DFT results

Calculations on the (11-1) K2NaFeO3 surface (C2/m, monoclinic) with r2SCAN yield a γ_surf of 0.44 J m⁻².

With r2SCAN, we obtain for the (120) Ti5Si4 surface (Pnma, orthorhombic) a γ_surf of 2.12 J m⁻².

Calculations on the (100) chalcopyrite BeGeAs2 surface with r2SCAN yield a γ_surf of 0.98 J m⁻².

Calculations on the (210) PrRhAl surface (Pnma, orthorhombic) with r2SCAN yield a γ_surf of 1.19 J m⁻².

With r2SCAN, we obtain for the (11-21) La3ZnAlS7 surface (P6_3, hexagonal) a γ_surf of 0.67 J m⁻².

Calculations on the (010) zinc tungstate surface (P2/c, monoclinic) with r2SCAN+U yield a γ_surf of 0.48 J m⁻².

Calculations on the (11-1) Y6Bi17VO36 surface (P1, triclinic) with r2SCAN (remark: perhaps lowered by a distortion) yield a γ_surf of 0.50 J m⁻².

With r2SCAN, we obtain for the (001) YZr4Ru5 surface (P4/mmm, tetragonal) a γ_surf of 1.98 J m⁻².

With r2SCAN, we obtain for the (110) Al2Ge2O7 surface (C2/c, monoclinic) a γ_surf of 1.28 J m⁻².

With r2SCAN, we obtain for the (10-10) Hf6OsBi2 surface (P-62m, hexagonal) a γ_surf of 1.22 J m⁻².

Calculations on the (11-22) YPd6Si4 surface (P-6m2, hexagonal) with r2SCAN yield a γ_surf of 1.43 J m⁻².

With r2SCAN, we obtain for the (001) PtSi15B8P8 surface (C2, monoclinic) a γ_surf of 1.42 J m⁻².

Calculations on the (012) surface of ZrPd2Cu (Pmmn) with r2SCAN yield a γ_surf of 1.88 J m⁻².

Calculations on the (10-11) PrNiSb surface (P6_3/mmc, hexagonal) (non-spin-polarized) with r2SCAN yield a γ_surf of 1.12 J m⁻².

With r2SCAN, we obtain for the (10-17) Nb7Zn6 surface (R-3m, rhombohedral) a γ_surf of 2.17 J m⁻².

Measurements on W (Im-3m) find a mean surface energy of 2.8 J/m² (crystal-vapor). Calculations on the (100) tungsten surface (Pm-3n, cubic) with r2SCAN yield a γ_surf of 3.63 J m⁻².

With r2SCAN, we obtain for the (011) surface of K2PdS2 (Immm) a γ_surf of 0.33 J m⁻².

Calculations on the (110) ordered CdSnAs1.5P0.5 surface (C2, monoclinic) with r2SCAN yield a γ_surf of 0.69 J m⁻².

Calculations on the (10-11) BiSc4Te3 surface (P-6m2, hexagonal) with r2SCAN+rVV10 yield a γ_surf of 0.97 J m⁻².

Calculations on the (1-11) surface of Bi24AuSb7S48 (P1) with r2SCAN+rVV10 (remark: may be polar) yield a γ_surf of 0.46 J m⁻².

Calculations on the (100) pyrite-type palladium diantimonide surface with r2SCAN yield a γ_surf of 0.61 J m⁻².

Calculations on the (0001) MgNb2Ru3 surface (P-3m1, trigonal) with r2SCAN yield a γ_surf of 2.45 J m⁻².

With r2SCAN, we obtain for the (100) surface plane of verbeekite (palladium diselenide) a γ_surf of 0.58 J m⁻².

With r2SCAN, we obtain for the (10-14) Ba3MgSb2O9 surface (P6_3/mmc, hexagonal) (remark: may be polar) a γ_surf of 1.19 J m⁻².